Computed values

PBE0-D3(BJ)//ωB97X-D3(BJ) predicts that the gas-phase dissociative electron attachment e⁻ + TaCl4(OPh) → TaCl3(OPh)⁻ + Cl (remark: not checked against measurements) has a thermodynamic threshold (T = 0 K) of 2.28 eV.
ωB97M-V//ωB97X-D3(BJ) gives the gas-phase dissociative ionization e⁻ + TiCl3(OEt) → TiCl3 + OEt⁺ (rearranged) + 2 e⁻ (remark: not checked against measurements) a thermodynamic threshold (T = 0 K) of 10.10 eV.